- Na4SiGeSO5 (Cm): DFT-r2SCAN (remark: doubtful) hole eff. mass (directional harmonic avg.) 4.260 m₀
- MgZnHfSnO6 (R3): DFT-PBEsol hole eff. mass (directional harmonic avg.) 2.597 m₀, G_VRH 84.43 GPa, E_Hill 218.3 GPa, stiffness matrix element C11 305.2 GPa, stiffness matrix element C12 132.1 GPa, stiffness matrix element C13 114.3 GPa
- AlInGaB3N3P3 (P3): DFT-PBE hole eff. mass (directional harmonic avg.) 0.426 m₀, highest Gamma-point phonon wavenumber of the calculated cell 854.4 cm-1, enthalpy of mixing ΔH_mix from the P31m end members Al2GaB3N3P3 and In2GaB3N3P3 -7.527 meV per atom
- Sc2AlGaO6 (R3): DFT-PBE (remark: doubtful) hole eff. mass (directional harmonic avg.) 1.317 m₀
- InGa3As4 (Amm2): DFT-r2SCAN hole eff. mass (directional harmonic avg.) 0.080 m₀
- HfGeSi4N8 (Pm): GFN1-xTB (tight binding) (remark: doubtful) hole eff. mass (directional harmonic avg.) 1.617 m₀
- TiSiO4 (C2): DFT-r2SCAN (remark: doubtful) hole eff. mass (directional harmonic avg.) 1.727 m₀
- TiCl4 (P2/c): PBE+D3(BJ) (remark: doubtful) hole eff. mass (directional harmonic avg.) 1.298 m₀
- YIn2AlO6 (R3): DFT-PBEsol (remark: doubtful) hole eff. mass (directional harmonic avg.) 1.978 m₀
- LiAgBi2I8 (C2/m): DFT-r2SCAN hole eff. mass (directional harmonic avg.) 1.101 m₀
- 1T-SnS2: revPBE+D3(BJ) hole eff. mass (directional harmonic avg.) 0.527 m₀
- Hf3ZrN4Cl4 (Cm), two-dimensional (2D) nanosheet, thickness of 2 layers: optB88-vdW hole eff. mass (directional harmonic avg.) 2.282 m₀
- InGaS2 (P-3m1): PBE+D3 hole eff. mass (directional harmonic avg.) 0.362 m₀
- beta-H2NiO2, two-dimensional (2D) nanosheet, 1 layer thick: rev-vdW-DF2 hole eff. mass (directional harmonic avg.) 1.124 m₀, max. atomic spin moment ms 1.581 μ_B
- HfSnPt2S8 (C2/m): DFT (LDA) hole eff. mass (directional harmonic avg.) 0.596 m₀
- Cs3Sr2PbCl9 (P-3m1): DFT-r2SCAN (remark: doubtful) hole eff. mass (directional harmonic avg.) 2.222 m₀
- MgZnSiO4 (Imma): PBE+D3(BJ) hole eff. mass (directional harmonic avg.) 1.139 m₀
- Janus SnSSe (P3m1), two-dimensional (2D) nanosheet, thickness of 3 layers: r²SCAN+rVV10 hole eff. mass (directional harmonic avg.) 0.418 m₀
- InGa2AlO6 (Cm): DFT (LDA) (remark: doubtful) hole eff. mass (directional harmonic avg.) 3.785 m₀
- Hf2SiGeO8 (Cmmm): DFT-PBE hole eff. mass (directional harmonic avg.) 1.820 m₀, G_VRH 118.0 GPa, E_Hill 300.4 GPa, highest Gamma-point phonon wavenumber of the calculated cell 799.0 cm-1, polycrystalline Poisson's ratio ν (Hill average) 0.273, longitudinal acoustic velocity (polycrystalline average) 7.116 km s⁻¹
- BaSrCu4O4 (I-4m2): PBEsol+U hole eff. mass (directional harmonic avg.) 3.485 m₀, highest Gamma-point phonon wavenumber of the calculated cell 591.7 cm-1, enthalpy of mixing ΔH_mix from the I41/amd end members SrCu2O2 and BaCu2O2 8.824 meV per atom
- GeSeS (Cc): optB88-vdW (remark: doubtful) hole eff. mass (directional harmonic avg.) 2.545 m₀
- NaLi3TiSe4 (P-43m): DFT-r2SCAN hole eff. mass (directional harmonic avg.) 1.546 m₀
- Zr3SnC4 (P-43m): GLLB-SC hole eff. mass (directional harmonic avg.) 1.112 m₀